Computed values

surface reaction CH$_3$CH$_2$I(ads) → CH$_2$CH$_2$I(ads) + H(ads) on Ir(111) precovered with 1.9 ethylcyclopentadienyl groups per nm², 1.61 nm² surface supercell
functional: r2SCAN+rVV10//rev-vdW-DF2
remark: the same calculation in rev-vdW-DF2 missed its lab check on clean surfaces' barriers; the clean surface's cell may differ in width; further bonds break past the saddle
energy of the transition state less that on the clean surface, both relative to the gas: 0.40 eV